First-principles data

Compound	Symmetry	Theory	Mean density of states in a window of roughly ±0.2 eV centred on E_F [states/eV per atom]	⟨v_F⟩ [10⁵ m/s]
tetragonal Pd2AgSn	P4/mmm	TM	0.552	5.139